Calculated properties

At the binary-encounter-Bethe (BEB) theory on G0W0 levels//ωB97X-D3(BJ) level, gaseous InOBr (name: bromooxoindium) (remark: not checked against measurements) shows a total electron-impact ionization cross section at 70 eV of 10.1 Å², a total electron-impact ionization cross section at 100 eV of 9.90 Å², a total electron-impact ionization cross section at 200 eV of 8.08 Å², a total electron-impact ionization cross section at 500 eV of 4.92 Å² and a total electron-impact ionization cross section at 1000 eV of 3.04 Å².
At the binary-encounter-Bethe (BEB) theory on G0W0 levels//ωB97X-D3(BJ) level, gaseous CuMe (name: methylcopper) (remark: not checked against measurements) shows a total electron-impact ionization cross section at 70 eV of 7.39 Å², a total electron-impact ionization cross section at 100 eV of 7.54 Å², a total electron-impact ionization cross section at 200 eV of 6.74 Å², a total electron-impact ionization cross section at 500 eV of 4.57 Å² and a total electron-impact ionization cross section at 1000 eV of 2.98 Å².